Computed values

With DD-PBE0 on HSE06 geometries, we obtain for an Al–F defect pair (Al(Hf)–F(O)) in monoclinic hafnium dioxide (P2_1/c) (charge +1, spin 1/2, on the O site with 3 Hf at a mean 2.08 Å, about C1 symmetry, nucleus: Hf with 6 O at 2.02 to 2.23 Å and 1 F at 2.21 Å, 2.19 Å from the atom with the most spin) (remark: a lower, rearranged state exists; the isotropic part lacks core polarization) an isotropic hyperfine coupling constant of ¹⁷⁷Hf of -12.9 MHz and a dipolar ¹⁷⁷Hf hyperfine coupling constant T (A∥ = a_iso + 2T) of 0.90 MHz.
With PBEsol on HSE06 geometries, we obtain for a Si vacancy (V(Si)) in zircon-type hafnium(IV) silicate (charge -1, spin 1/2, about C1 symmetry, nucleus: Hf with 8 O at 2.08 to 2.26 Å, 3.08 Å from the atom with the most spin) (remark: the isotropic part lacks core polarization) an isotropic hyperfine coupling constant of ¹⁷⁷Hf of -4.54 MHz and a dipolar ¹⁷⁷Hf hyperfine coupling constant T (A∥ = a_iso + 2T) of 0.62 MHz.